Simulation summary

| Compound | Symmetry | Case | Functional | Remark | Result |
|---|---|---|---|---|---|
| Cr<sub>2</sub>FeGaN | P4/mmm, no. 123 | neutral Fe antisite on the Ga site (Fe<sub>Ga</sub>), 30-atom supercell | DFT (r2SCAN) | doubtful: the cell may not be fully relaxed | density of states within about 0.4 eV of the Fermi level 0.647 states/eV per atom; spin polarisation near the Fermi level -19.98 % |
| Nb4NiP | P4/mcc | - | DFT (r2SCAN) | - | density of states within about 0.4 eV of the Fermi level 0.786 states/eV per atom |
| Pt<sub>2</sub>Al<sub>3</sub> | P-3m1, no. 164 | Fe-for-Al substitution (Fe<sub>Al</sub>) (6-fold site), 1 of 18 replaced | DFT-PBEsol | - | density of states within about 0.4 eV of the Fermi level 0.286 states/eV per atom; spin polarisation near the Fermi level -23.94 %; net spin moment of the cell 3.471 μB; largest spin moment on one atom 3.042 μB |
| (100)-oriented CaRuIrSi<sub>2</sub> surface | I-4m2, no. 119 | 8.2 Å thick film | rev-vdW-DF2 | doubtful: it includes the strain energy of another functional's geometry | surface energy 2.13 J/m2 |
| CuInTe<sub>2</sub> | R3m, no. 160 | neutral In monovacancy (V<sub>In</sub>), 28-atom supercell | DFT (r2SCAN) | - | mean outward shift of the defect site's first shell of neighbours -0.226 Å; largest shift of a host atom 0.243 Å |
| (110)-oriented V<sub>3</sub>AsN surface | Cmcm, no. 63 | 11.7 Å thick film | r2SCAN+D3(BJ)-ATM | doubtful: the cells may differ in a second way, such as a distortion that only some of them made, so their differences needn't come from the stated change | surface energy 2.15 J/m2 |
| (010)-oriented MgCd<sub>2</sub>O<sub>3</sub> surface | Cc, no. 9 | 5.2 Å thick film | GW (G0W0 from r2SCAN) | - | computed band gap 3.47 eV |
| CaAuBi | F-43m, no. 216 | - | r2SCAN-L | - | density of states within about 0.2 eV of the Fermi level 0.114 states/eV per atom |
| Zr<sub>3</sub>S<sub>3</sub>Se<sub>2</sub>Te | P3m1, no. 156 | Ta-for-Zr substitution (Ta<sub>Zr</sub>) (next to 6 S), 1 of 12 replaced | r2SCAN+D3(BJ) | - | density of states within about 0.4 eV of the Fermi level 0.300 states/eV per atom |
| (100)-oriented SrCaTi<sub>2</sub>O<sub>6</sub> surface | I-42m, no. 121 | 10.8 Å thick film | DFT (LDA) | - | electron affinity 4.09 eV |
| MoCr3Rh4 | I4/mmm | - | DFT (LDA) | not the ground state | density of states within about 0.2 eV of the Fermi level 0.838 states/eV per atom; spin polarisation near the Fermi level 5.57 %; largest spin moment on one atom 0.539 μB |
| MnNiN2 | I-42d | (110) surface, 6.0 Å film | hybrid DFT (HSE06) | - | computed band gap 0.00 eV |